* BaSrMg5Ag5 (Pmmm): SevenNet-0 (machine-learned potential) bulk modulus 44 GPa
* Al$_{3}$Fe$_{3}$Mn$_{2}$ (Immm): DFT-r2SCAN bulk modulus 222 GPa